DFT results

MgPb3S3Se(010) (Cm), 6.1 Å thick film | r2SCAN+rVV10 | electron affinity 4.0 eV
Ca2HfO4 (calcium hafnium oxide) (Pbam), (100) face, 5.7 Å thick film | r2SCAN | γ_surf 1.6 J/m²